First-principles data

## MnHfF6 (Fm-3m)
r²SCAN+U results
energy above the convex hull: 0.0 meV/atom
density: 4.15 g/cm^3
spin-orbit-corrected formation energy per atom: -3.663 eV per atom
measured: density = 4.25 g/cm³ (X-ray density, X-ray powder diffraction)

## VOBrCl (C2)
r²SCAN+U+rVV10 results
Cl 3p orbital occupancy per atom: 5.4
barycentre of the filled part of the Cl 3p band referenced to the valence band edge Ev: -2.38 eV

## Y3Ir7Zn2 (R-3m)
r²SCAN results
σ_abs/V for a small spherical nanoparticle in water at λ = 400–700 nm: 14 μm²/μm³
σ_abs/V for a small spherical nanoparticle in water at λ = 700–1350 nm: 3.1 μm²/μm³

## Mg5Rh6Si (Cmmm)
r²SCAN results
single-crystal elastic constant C44: 84.0 GPa
single-crystal elastic constant C55: 76.9 GPa
single-crystal elastic constant C66: 73.4 GPa